Calculated properties

We ran transition-state theory on r2SCAN+rVV10 on the reaction O-H* + Hf(MeCp)2Me2 → O-Hf(MeCp)2Me* + CH4 (Hf(MeCp)2Me2 = dimethylbis(methylcyclopentadienyl)hafnium) at a full inhibitor layer of (dimethylamino)trimethylsilane (bound by SiMe3(NMe2) + H* → SiC3H9* + C2H7N; 2.5 per nm²) on amorphous HfO2 with 6.7 OH per nm² (1.19 nm² cell, gas at 10 Pa) (remark: not checked against measurements; a surface atom is drawn up, over an unknown barrier; one patch of a glass that a learned potential made; with estimated vibrations) and found that its Arrhenius activation energy for desorption of the gaseous product at 250 °C is 0.11 eV, its log10 of the pre-exponential of the product desorption step in s⁻¹ at 250 °C is 12.9 and its log10 of the desorption rate constant of the gaseous product in s⁻¹ at 250 °C is 11.8.
We ran transition-state theory on rev-vdW-DF2//r2SCAN+rVV10 on the reaction O-H* + Si2H6 → O-SiH3* + SiH4 on amorphous Al2O3 film surface with an areal OH density of 7.2/nm² (10 Pa gas pressure, 1.11 nm² cell) (remark: not checked against measurements; one patch of a glass that a learned potential made; other bonds change too; the slab has a lower form) and found that its Arrhenius activation energy for desorption of the gaseous product at 250 °C is 0.14 eV and its log10 of the desorption rate constant of the gaseous product in s⁻¹ at 250 °C is 12.2.
When the reaction [C4H10O3P]* + Ru(dmbd)(CO)3 → [C4H10O3P]Ru(dmbd)(CO)2* + CO (Ru(dmbd)(CO)3 = tricarbonyl(2,3-dimethylbutadiene)ruthenium) at a full inhibitor layer of butylphosphonic acid (bound by BuPO3H2 + OH* → PC4H10O3* + H2O; 3.4 per nm²) on amorphous SiO2 film surface with an areal OH density of 4.1/nm² (10 Pa gas pressure, 1.45 nm² cell) is calculated with transition-state theory on rev-vdW-DF2//r2SCAN+rVV10 (remark: not checked against measurements; one patch of a glass that a learned potential made; the slab has a lower form; with estimated vibrations), the Arrhenius activation energy for desorption of the gaseous product at 250 °C is 0.21 eV and the log10 of the desorption rate constant of the gaseous product in s⁻¹ at 250 °C is 11.2.
We ran transition-state theory on optB88-vdW//r2SCAN+rVV10 on the reaction NH2* + HCOOH → O2CH* + NH3 on a-Si3N4 slab terminated by NH2 (4.3 nm⁻²) and NH (4.3 nm⁻²) (10 Pa gas pressure, 1.16 nm² cell) (remark: not checked against measurements; its edge-sharing tetrahedra may be unusually reactive; one patch of a glass that a learned potential made; the slab has a lower form) and found that its Arrhenius activation energy for desorption of the gaseous product at 250 °C is 0.20 eV and its log10 of the desorption rate constant of the gaseous product in s⁻¹ at 250 °C is 12.8.
We ran transition-state theory on HSE06-D3(BJ)//r2SCAN+rVV10 on the reaction OH* + aniline → NHPh* + H2O on amorphous TiO2 film surface with an areal OH density of 4.1/nm² (10 Pa gas pressure, 1.46 nm² cell) (remark: not checked against measurements; one patch of a glass that a learned potential made) and found that its Arrhenius activation energy for desorption of the gaseous product at 250 °C is 0.66 eV and its log10 of the desorption rate constant of the gaseous product in s⁻¹ at 250 °C is 9.2.
We ran transition-state theory on rev-vdW-DF2//r2SCAN+rVV10 on the reaction C5HF6O2* + H2 → Hhfac + H* at a full inhibitor layer of hexafluoroacetylacetone (enol) (bound by Hhfac → C5HO2F6* + ½ H2; 2.7 per nm²) on clean copper (111) surface (10 Pa gas pressure, 1.48 nm² cell) (remark: r2SCAN+rVV10 missed its lab check on layers' densities and losses) and found that its Arrhenius activation energy for desorption of the gaseous product at 250 °C is 0.52 eV and its log10 of the desorption rate constant of the gaseous product in s⁻¹ at 250 °C is 12.5.
When the reaction O-H* + Mo(NMe2)4 → O-Mo(NMe2)3* + HNMe2 (with further changes of bonds; Mo(NMe2)4 = tetrakis(dimethylamido)molybdenum) on amorphous Ta2O5 film surface with an areal OH density of 4.7/nm² (10 Pa gas pressure, 1.27 nm² cell) is calculated with transition-state theory on HSE06-D3(BJ)//r2SCAN+rVV10 (remark: not checked against measurements; its electronic state is in doubt; one patch of a glass that a learned potential made; other bonds change too; the path was followed in a higher electronic state; the slab has a lower form; with estimated vibrations), the Arrhenius activation energy for desorption of the gaseous product at 250 °C is 0.56 eV and the log10 of the desorption rate constant of the gaseous product in s⁻¹ at 250 °C is 8.5.
When the reaction Mo(CO)6 → Mo(CO)5* + CO on (111) face of TiN with a complete fluorine adlayer in the bulk-continuation nitrogen sites (10 Pa gas pressure, 0.93 nm² cell) is calculated with transition-state theory on optB88-vdW//r2SCAN+rVV10 (remark: not checked against measurements), the Arrhenius activation energy for desorption of the gaseous product at 250 °C is 0.14 eV and the log10 of the desorption rate constant of the gaseous product in s⁻¹ at 250 °C is 12.5.
We ran transition-state theory on rev-vdW-DF2//r2SCAN+rVV10 on the reaction C5H7N2* + H2 → IMe + H* at a full inhibitor layer of 1,3-dimethylimidazol-2-ylidene (bound by IMe → C5H7N2* + ½ H2; 2.6 per nm²) on clean molybdenum (110) surface (10 Pa gas pressure, 1.54 nm² cell) (remark: r2SCAN+rVV10 missed its lab check on layers' densities and losses) and found that its Arrhenius activation energy for desorption of the gaseous product at 250 °C is 2.71 eV and its log10 of the desorption rate constant of the gaseous product in s⁻¹ at 250 °C is -6.5.